Simulation summary

Formula, Symmetry, Case, Method, Remark, Calculated band gap [eV]
InBP2, No. 164, -, LDA, -, 0.00
Ga4Al4N5P3, Pm, -1.5% uniaxial strain along [001], PBE+D3(BJ), -, 0.00
Ge3Si3N8, No. 146, +1.6% biaxial strain in the (0001) plane, r2SCAN, -, 3.36
FePtPdNi, R3m, +1% biaxial strain in the (10-10) plane, PBEsol, -, 0.00
Mo4S6SeTe, No. 6, +2.25% shear strain between [010] and [001], GFN1-xTB (tight binding), doubtful: it relaxed to a cell whose proportions differ from the given one's by over 8%, 0.70
scandium gallium aluminum oxide Sc2GaAlO6, No. 187, -2.25% uniaxial strain along [1-100], rVV10, -, 3.17
ruthenium tantalum niobium oxide RuTa2NbO8, No. 65, on the lattice of RuIr2NbO8, PBEsol, -, 0.00
Mo2S2SeTe, P3m1, -, HSE06, -, 0.76